Relaxed structures from a DFT study of Sb on Si's site at the Frank partial of vacancy type in Si (Fd-3m)

They can include metastable forms and reference structures, such as a clean host or a free molecule. Learned potentials proposed many of the starting structures, and made any amorphous part.

The defect in the dipole's cell (SbSi615, net moment 1 μB), relaxed in r2SCAN:
616
Lattice="21.269 -20.057 -2.2998 19.0102 20.057 1.6686 0 0 15.3992" pbc="T T T"
Si 31.868 -7.047 -0.556
Si 34.04 -6.037 -0.59
Si 34.056 -3.641 -0.617
Sb 29.493 -3.051 -0.591
Si 36.29 -2.78 -0.625
Si 22.989 -13.405 -0.362
Si 23.01 -11.06 -0.365
Si 29.712 -10.602 -0.446
Si 25.232 -10.208 -0.393
Si 25.248 -7.865 -0.391
Si 20.737 -7.299 -0.356
Si 27.43 -6.916 -0.427
Si 20.726 -4.992 -0.35
Si 27.321 -4.592 -0.395
Si 22.926 -4.218 -0.358
Si 18.597 -1.136 -0.365
Si 18.442 -17.277 -0.342
Si 20.713 -16.53 -0.349
Si 20.736 -14.183 -0.342
Si 16.193 -13.312 -0.305
Si 16.202 -10.952 -0.296
Si 18.484 -10.338 -0.33
Si 18.498 -8.02 -0.336
Si 14.018 -6.88 -0.294
Si 14.034 -4.547 -0.329
Si 16.339 -4.169 -0.343
Si 22.761 -1.937 -0.291
Si 11.76 -9.713 -0.198
Si 11.729 -7.326 -0.165
Si 24.87 -1.116 -0.22
Si 7.359 -6.055 -0.087
Si 24.825 1.15 -0.115
Si 7.393 -3.637 -0.045
Si 9.662 -2.887 -0.049
Si 2.823 -0.385 0.04
Si 27.098 1.399 0.043
Si 7.313 0.436 0.129
Si 9.549 -0.35 0.24
Si 30.771 0.447 1.104
Si 32.985 -0.405 1.188
Si 32.943 -2.845 1.314
Si 13.179 -1.367 1.277
Si 39.709 -0.38 1.3
Si 37.464 0.397 1.275
Si 30.723 -6.347 1.377
Si 30.812 -3.94 1.443
Si 15.457 -1.137 1.435
Si 30.638 2.955 1.384
Si 32.905 3.68 1.365
Si 32.93 6.092 1.404
Si 26.368 -13.268 1.538
Si 26.393 -10.896 1.526
Si 28.574 -9.898 1.489
Si 28.612 -7.516 1.488
Si 24.116 -7.155 1.544
Si 15.428 1.129 1.532
Si 28.554 7.355 1.481
Si 28.522 9.742 1.514
Si 21.864 -17.29 1.574
Si 24.121 -16.496 1.568
Si 17.322 -14.121 1.612
Si 24.14 -14.135 1.56
Si 19.598 -13.424 1.588
Si 19.621 -11.086 1.591
Si 21.874 -10.324 1.566
Si 15.109 -10.092 1.637
Si 21.89 -7.992 1.567
Si 15.106 -7.748 1.625
Si 17.396 -7.242 1.592
Si 17.416 -4.944 1.583
Si 24.092 -4.827 1.571
Si 19.634 -4.227 1.579
Si 26.268 -3.88 1.566
Si 12.965 -3.655 1.594
Si 19.611 -1.921 1.569
Si 21.755 -1.151 1.631
Si 17.536 1.95 1.607
Si 26.252 4.573 1.647
Si 26.265 6.906 1.612
Si 21.799 10.356 1.648
Si 24.081 10.978 1.613
Si 24.095 13.34 1.622
Si 12.836 -10.642 1.71
Si 26.07 -1.582 1.709
Si 21.693 1.149 1.684
Si 17.356 4.229 1.679
Si 23.948 4.185 1.661
Si 12.771 4.424 1.739
Si 19.557 5.006 1.67
Si 19.546 7.312 1.675
Si 14.987 7.811 1.714
Si 21.785 8.038 1.654
Si 15.019 10.171 1.714
Si 17.248 11.044 1.684
Si 17.28 13.397 1.68
Si 19.536 14.186 1.66
Si 19.567 16.536 1.666
Si 21.84 17.289 1.658
Si 8.414 -6.999 1.821
Si 10.658 -6.369 1.784
Si 10.662 -3.951 1.834
Si 23.834 1.915 1.789
Si 12.797 6.803 1.753
Si 10.558 10.603 1.767
Si 3.979 -3.555 1.908
Si 6.249 -2.805 1.897
Si 3.996 2.795 1.942
Si 10.692 3.145 1.932
Si 6.23 3.655 1.934
Si 6.239 6.048 1.909
Si 8.415 7.052 1.877
Si 6.198 -0.392 2.028
Si 27.68 0.131 2.015
Si 3.961 0.403 1.977
Si 10.567 0.679 2.222
Si 29.724 -0.652 2.926
Si 12.605 -0.119 3.144
Si 34.097 0.416 3.141
Si 34.064 -3.644 3.242
Si 36.295 -2.783 3.229
Si 36.329 -0.389 3.19
Si 31.863 -7.061 3.303
Si 34.036 -6.042 3.26
Si 29.589 -3.126 3.268
Si 34.04 2.829 3.271
Si 36.309 3.573 3.259
Si 29.622 3.995 3.341
Si 31.869 7.028 3.346
Si 29.713 -10.608 3.407
Si 27.479 -6.803 3.42
Si 27.514 -4.423 3.439
Si 16.454 -1.9 3.38
Si 29.622 6.408 3.387
Si 18.446 -17.274 3.509
Si 20.718 -16.524 3.501
Si 20.744 -14.174 3.508
Si 22.999 -13.388 3.488
Si 16.186 -13.32 3.545
Si 23.028 -11.036 3.485
Si 18.479 -10.343 3.521
Si 25.257 -10.167 3.456
Si 18.493 -8.024 3.515
Si 25.289 -7.808 3.459
Si 20.732 -7.303 3.496
Si 20.714 -4.996 3.506
Si 14.034 -4.546 3.521
Si 16.34 -4.169 3.507
Si 22.911 -4.223 3.504
Si 18.597 -1.136 3.485
Si 18.54 1.164 3.536
Si 14.22 1.585 3.451
Si 25.175 7.773 3.542
Si 25.172 10.117 3.53
Si 27.445 10.671 3.457
Si 16.198 -10.958 3.554
Si 14.018 -6.88 3.555
Si 22.755 -1.941 3.562
Si 24.865 -1.122 3.633
Si 20.682 1.935 3.6
Si 27.32 3.675 3.57
Si 13.971 3.871 3.639
Si 20.651 4.241 3.591
Si 16.161 4.822 3.614
Si 22.869 4.96 3.585
Si 16.155 7.15 3.63
Si 22.887 7.258 3.576
Si 18.383 7.996 3.605
Si 18.4 10.328 3.604
Si 13.876 10.892 3.644
Si 20.655 11.097 3.578
Si 13.908 13.27 3.633
Si 20.682 13.436 3.58
Si 16.136 14.14 3.608
Si 22.959 14.139 3.555
Si 16.161 16.503 3.6
Si 18.418 17.3 3.593
Si 11.759 -9.713 3.652
Si 11.728 -7.326 3.684
Si 24.833 1.146 3.73
Si 11.661 7.497 3.69
Si 11.697 9.888 3.686
Si 7.359 -6.054 3.762
Si 7.393 -3.637 3.804
Si 9.662 -2.887 3.8
Si 9.557 6.321 3.801
Si 2.823 -0.385 3.89
Si 0.577 0.39 3.865
Si 27.111 1.383 3.883
Si 7.366 2.871 3.862
Si 9.547 3.891 3.85
Si 7.314 0.436 3.978
Si 9.549 -0.35 4.09
Si 30.738 0.372 4.917
Si 32.973 -0.418 5.034
Si 13.181 -1.367 5.127
Si 37.466 0.399 5.126
Si 30.718 -6.315 5.222
Si 30.741 -3.882 5.184
Si 32.918 -2.855 5.157
Si 39.711 -0.38 5.151
Si 30.624 2.913 5.212
Si 32.892 3.661 5.211
Si 28.576 -9.884 5.336
Si 28.616 -7.494 5.332
Si 15.459 -1.136 5.285
Si 32.922 6.079 5.253
Si 28.552 7.36 5.334
Si 21.868 -17.288 5.423
Si 24.124 -16.492 5.417
Si 24.144 -14.129 5.41
Si 19.599 -13.422 5.437
Si 26.371 -13.261 5.387
Si 19.624 -11.083 5.44
Si 26.398 -10.885 5.376
Si 21.879 -10.318 5.415
Si 21.898 -7.985 5.415
Si 17.395 -7.242 5.442
Si 24.125 -7.142 5.391
Si 17.412 -4.944 5.435
Si 24.124 -4.814 5.408
Si 19.629 -4.227 5.433
Si 26.315 -3.861 5.387
Si 12.964 -3.654 5.443
Si 19.608 -1.921 5.42
Si 15.428 1.129 5.381
Si 28.52 9.745 5.366
Si 17.322 -14.121 5.461
Si 15.108 -10.094 5.487
Si 15.105 -7.75 5.475
Si 21.752 -1.151 5.483
Si 21.696 1.149 5.533
Si 17.535 1.95 5.457
Si 17.356 4.229 5.529
Si 23.946 4.184 5.51
Si 26.25 4.568 5.493
Si 19.557 5.005 5.519
Si 26.264 6.903 5.46
Si 19.545 7.312 5.525
Si 21.785 8.037 5.504
Si 21.799 10.356 5.497
Si 17.248 11.044 5.534
Si 24.08 10.979 5.463
Si 24.095 13.34 5.472
Si 17.28 13.396 5.53
Si 19.536 14.185 5.51
Si 19.567 16.535 5.516
Si 21.84 17.289 5.508
Si 12.835 -10.644 5.559
Si 10.657 -6.368 5.634
Si 26.073 -1.573 5.565
Si 23.838 1.913 5.635
Si 12.772 4.424 5.588
Si 12.798 6.803 5.603
Si 14.988 7.811 5.563
Si 15.019 10.171 5.563
Si 10.559 10.592 5.622
Si 8.412 -6.995 5.671
Si 10.661 -3.95 5.683
Si 6.25 -2.805 5.747
Si 8.416 7.047 5.729
Si 3.98 -3.555 5.757
Si 3.962 0.403 5.827
Si 3.997 2.795 5.792
Si 10.692 3.145 5.782
Si 6.231 3.654 5.785
Si 6.24 6.046 5.76
Si 6.199 -0.392 5.877
Si 27.684 0.137 5.868
Si 10.566 0.679 6.072
Si 29.723 -0.662 6.785
Si 36.326 -0.39 7.036
Si 12.605 -0.118 6.994
Si 34.09 0.411 6.984
Si 31.86 -7.047 7.145
Si 34.037 -6.041 7.11
Si 34.054 -3.644 7.083
Si 29.588 -3.13 7.089
Si 36.289 -2.784 7.075
Si 34.036 2.825 7.118
Si 36.306 3.572 7.107
Si 16.456 -1.899 7.231
Si 29.623 3.977 7.178
Si 29.624 6.397 7.23
Si 31.868 7.024 7.194
Si 20.72 -16.522 7.35
Si 23.001 -13.385 7.338
Si 23.03 -11.034 7.334
Si 29.714 -10.597 7.254
Si 25.258 -10.163 7.306
Si 25.292 -7.804 7.307
Si 20.737 -7.299 7.344
Si 27.48 -6.797 7.269
Si 27.514 -4.418 7.286
Si 22.932 -4.217 7.343
Si 18.599 -1.136 7.338
Si 14.22 1.585 7.301
Si 27.443 10.676 7.307
Si 18.448 -17.273 7.355
Si 20.746 -14.172 7.357
Si 16.188 -13.318 7.394
Si 16.2 -10.956 7.403
Si 18.482 -10.34 7.37
Si 18.497 -8.021 7.363
Si 14.017 -6.88 7.405
Si 20.73 -4.992 7.35
Si 14.031 -4.546 7.37
Si 16.336 -4.168 7.357
Si 22.757 -1.937 7.413
Si 18.54 1.164 7.385
Si 20.682 1.935 7.448
Si 27.32 3.679 7.42
Si 20.651 4.241 7.441
Si 22.869 4.958 7.435
Si 22.887 7.257 7.425
Si 25.174 7.773 7.389
Si 25.171 10.117 7.379
Si 20.655 11.097 7.428
Si 20.683 13.436 7.43
Si 22.96 14.139 7.405
Si 18.421 17.3 7.445
Si 11.759 -9.713 7.501
Si 11.728 -7.326 7.534
Si 24.866 -1.116 7.487
Si 13.972 3.871 7.489
Si 16.161 4.823 7.464
Si 16.155 7.15 7.48
Si 11.664 7.494 7.542
Si 18.383 7.996 7.455
Si 11.701 9.883 7.539
Si 18.4 10.328 7.454
Si 13.878 10.89 7.495
Si 13.907 13.268 7.483
Si 16.136 14.138 7.458
Si 16.165 16.502 7.453
Si 7.359 -6.054 7.613
Si 24.833 1.15 7.581
Si 7.393 -3.637 7.655
Si 9.662 -2.887 7.651
Si 2.826 -0.384 7.74
Si 0.581 0.392 7.714
Si 27.11 1.39 7.733
Si 7.367 2.871 7.713
Si 9.548 3.89 7.701
Si 9.559 6.32 7.652
Si 7.314 0.436 7.829
Si 9.549 -0.35 7.94
Si 30.744 0.374 8.761
Si 32.978 -0.416 8.884
Si 30.74 -3.877 9.009
Si 32.92 -2.853 9.003
Si 13.179 -1.367 8.976
Si 39.713 -0.38 8.997
Si 37.471 0.4 8.969
Si 30.717 -6.311 9.07
Si 15.457 -1.136 9.134
Si 30.625 2.916 9.06
Si 32.894 3.663 9.059
Si 32.923 6.081 9.102
Si 26.371 -13.26 9.237
Si 26.398 -10.884 9.226
Si 28.576 -9.882 9.186
Si 28.617 -7.492 9.181
Si 24.127 -7.139 9.24
Si 26.319 -3.858 9.235
Si 15.428 1.129 9.231
Si 28.551 7.362 9.176
Si 28.52 9.747 9.211
Si 21.866 -17.288 9.273
Si 24.123 -16.492 9.267
Si 17.325 -14.117 9.309
Si 24.144 -14.129 9.26
Si 19.601 -13.42 9.286
Si 19.626 -11.081 9.289
Si 21.88 -10.316 9.264
Si 15.11 -10.091 9.335
Si 21.899 -7.983 9.264
Si 15.106 -7.748 9.324
Si 17.396 -7.241 9.291
Si 17.414 -4.943 9.28
Si 24.127 -4.811 9.258
Si 19.632 -4.226 9.275
Si 12.964 -3.654 9.294
Si 19.614 -1.92 9.272
Si 21.759 -1.151 9.338
Si 17.536 1.951 9.306
Si 26.249 4.575 9.341
Si 26.264 6.908 9.308
Si 21.799 10.356 9.347
Si 24.08 10.978 9.312
Si 24.095 13.34 9.322
Si 12.836 -10.641 9.407
Si 26.079 -1.569 9.418
Si 21.693 1.149 9.382
Si 17.356 4.23 9.379
Si 23.946 4.183 9.362
Si 12.772 4.422 9.439
Si 19.557 5.006 9.37
Si 19.546 7.312 9.375
Si 14.988 7.81 9.414
Si 21.785 8.038 9.354
Si 15.02 10.17 9.414
Si 17.249 11.043 9.384
Si 17.28 13.395 9.38
Si 19.536 14.185 9.36
Si 19.57 16.535 9.365
Si 21.842 17.289 9.358
Si 8.413 -6.998 9.521
Si 10.657 -6.369 9.484
Si 10.661 -3.951 9.534
Si 23.835 1.912 9.485
Si 12.799 6.8 9.454
Si 10.562 10.604 9.468
Si 3.98 -3.555 9.608
Si 6.249 -2.805 9.597
Si 3.998 2.798 9.642
Si 10.693 3.144 9.632
Si 6.232 3.658 9.634
Si 6.242 6.052 9.609
Si 8.419 7.054 9.578
Si 6.198 -0.392 9.728
Si 27.685 0.148 9.718
Si 3.963 0.405 9.677
Si 10.567 0.678 9.922
Si 29.727 -0.64 10.633
Si 12.606 -0.119 10.844
Si 34.111 0.418 10.824
Si 34.064 -3.641 10.925
Si 29.589 -3.115 10.912
Si 36.296 -2.781 10.919
Si 36.338 -0.387 10.882
Si 31.858 -7.05 10.992
Si 34.035 -6.038 10.961
Si 34.045 2.831 10.962
Si 36.313 3.576 10.955
Si 29.621 4.003 11.014
Si 31.869 7.029 11.042
Si 29.712 -10.604 11.103
Si 27.48 -6.799 11.119
Si 27.518 -4.419 11.135
Si 16.454 -1.899 11.08
Si 29.621 6.414 11.074
Si 18.446 -17.272 11.207
Si 20.718 -16.523 11.2
Si 20.745 -14.173 11.207
Si 23 -13.387 11.188
Si 16.194 -13.311 11.242
Si 23.029 -11.035 11.184
Si 18.484 -10.338 11.219
Si 25.257 -10.165 11.156
Si 18.497 -8.02 11.212
Si 25.291 -7.806 11.157
Si 20.736 -7.299 11.192
Si 20.72 -4.993 11.196
Si 14.035 -4.546 11.22
Si 16.34 -4.169 11.206
Si 22.919 -4.22 11.184
Si 18.596 -1.136 11.185
Si 18.541 1.165 11.235
Si 14.22 1.585 11.152
Si 25.175 7.773 11.241
Si 25.172 10.117 11.229
Si 27.445 10.671 11.157
Si 16.203 -10.951 11.252
Si 14.018 -6.88 11.255
Si 22.77 -1.938 11.267
Si 20.683 1.935 11.298
Si 27.32 3.694 11.268
Si 13.972 3.87 11.339
Si 20.651 4.241 11.291
Si 16.161 4.822 11.314
Si 22.869 4.96 11.285
Si 16.156 7.15 11.331
Si 22.887 7.259 11.275
Si 18.383 7.995 11.305
Si 18.401 10.328 11.304
Si 13.878 10.891 11.345
Si 20.655 11.097 11.278
Si 13.906 13.269 11.333
Si 20.683 13.436 11.28
Si 16.136 14.139 11.308
Si 22.96 14.139 11.255
Si 16.166 16.502 11.296
Si 18.422 17.3 11.291
Si 11.76 -9.713 11.351
Si 11.729 -7.326 11.384
Si 24.886 -1.123 11.35
Si 24.827 1.146 11.432
Si 11.663 7.496 11.391
Si 11.699 9.886 11.386
Si 7.359 -6.055 11.463
Si 7.393 -3.638 11.505
Si 9.662 -2.887 11.501
Si 9.548 3.89 11.55
Si 9.559 6.321 11.501
Si 2.824 -0.384 11.589
Si 0.579 0.392 11.564
Si 27.099 1.41 11.574
Si 7.367 2.871 11.562
Si 7.314 0.436 11.678
Si 9.549 -0.35 11.79
Si 30.801 0.474 12.543
Si 32.996 -0.396 12.723
Si 30.806 -3.91 12.764
Si 32.943 -2.837 12.846
Si 13.179 -1.367 12.826
Si 39.711 -0.379 12.849
Si 37.467 0.401 12.823
Si 30.715 -6.329 12.922
Si 30.646 2.964 12.884
Si 32.913 3.682 12.904
Si 28.572 -9.894 13.033
Si 28.609 -7.51 13.028
Si 15.458 -1.137 12.984
Si 32.931 6.094 12.951
Si 28.553 7.358 13.031
Si 21.864 -17.29 13.123
Si 24.121 -16.495 13.116
Si 24.14 -14.135 13.109
Si 19.599 -13.423 13.136
Si 26.367 -13.268 13.085
Si 19.623 -11.084 13.138
Si 26.393 -10.895 13.075
Si 21.876 -10.322 13.113
Si 21.894 -7.989 13.112
Si 17.397 -7.241 13.141
Si 24.12 -7.15 13.088
Si 17.416 -4.943 13.132
Si 24.105 -4.82 13.099
Si 19.634 -4.227 13.127
Si 26.288 -3.872 13.071
Si 12.965 -3.655 13.144
Si 19.609 -1.921 13.119
Si 15.429 1.128 13.081
Si 28.522 9.744 13.065
Si 17.322 -14.118 13.16
Si 15.11 -10.092 13.186
Si 15.107 -7.748 13.174
Si 21.753 -1.151 13.181
Si 21.695 1.15 13.233
Si 17.536 1.95 13.156
Si 17.356 4.229 13.229
Si 23.947 4.187 13.211
Si 26.251 4.574 13.196
Si 19.557 5.005 13.22
Si 26.265 6.907 13.161
Si 19.546 7.312 13.225
Si 21.785 8.038 13.204
Si 21.799 10.356 13.198
Si 17.249 11.044 13.234
Si 24.081 10.978 13.163
Si 24.095 13.34 13.172
Si 17.28 13.396 13.23
Si 19.536 14.186 13.209
Si 19.567 16.536 13.215
Si 21.84 17.289 13.208
Si 12.836 -10.642 13.258
Si 10.658 -6.369 13.334
Si 26.112 -1.574 13.28
Si 23.836 1.917 13.336
Si 12.772 4.424 13.289
Si 12.798 6.803 13.304
Si 14.988 7.811 13.264
Si 15.019 10.171 13.264
Si 10.558 10.6 13.317
Si 8.414 -6.998 13.371
Si 10.662 -3.951 13.384
Si 6.249 -2.805 13.447
Si 8.416 7.05 13.426
Si 3.979 -3.555 13.457
Si 3.961 0.403 13.526
Si 3.996 2.795 13.491
Si 10.692 3.145 13.482
Si 6.231 3.655 13.483
Si 6.24 6.047 13.458
Si 6.198 -0.392 13.577
Si 27.685 0.192 13.556
Si 10.566 0.679 13.772
Si 29.789 -0.373 14.449
Si 36.329 -0.387 14.736
Si 12.605 -0.119 14.694
Si 34.097 0.422 14.685
Si 34.037 2.837 14.819
Si 36.308 3.575 14.807
Si 16.454 -1.9 14.93
Si 29.631 3.98 14.879
Si 29.626 6.398 14.929
Si 31.871 7.028 14.894
Si 14.22 1.585 15.001
Si 27.445 10.672 15.007
Si 18.541 1.164 15.085
Si 20.683 1.935 15.149
Si 27.324 3.685 15.123
Si 20.651 4.241 15.141
Si 22.869 4.96 15.135
Si 22.887 7.259 15.126
Si 25.176 7.773 15.092
Si 25.172 10.117 15.08
Si 20.655 11.097 15.128
Si 20.682 13.436 15.13
Si 22.96 14.139 15.105
Si 16.161 16.504 15.148
Si 18.419 17.301 15.143
Si 13.972 3.871 15.189
Si 16.161 4.822 15.164
Si 16.156 7.15 15.18
Si 11.661 7.497 15.241
Si 18.383 7.996 15.155
Si 11.698 9.888 15.236
Si 18.401 10.328 15.154
Si 13.877 10.892 15.194
Si 13.908 13.27 15.181
Si 16.136 14.14 15.157
Si 0.578 0.391 15.414
Si 7.366 2.871 15.412
Si 9.547 3.891 15.4
Si 9.558 6.322 15.351
